Simulation summary

crystal	system	theory	remark	C_Q (e²qQ/h) of ¹⁷O [MHz]	electric field gradient asymmetry parameter
a-InGaZnO$_4$ (low density, 5.53 g/cc)	O atom (bonded to 1 In and 2 Zn; 3.11 Å from the defect) at interstitial H (charge -1; as H on metal; nearest metals In at 1.8 Å, In at 2.1 Å, Zn at 2.9 Å, In at 3.4 Å and In at 3.5 Å)	r2SCAN meta-GGA	such values missed their lab check; a learned potential made the glass; usually not the lowest form at this charge	4.57	0.61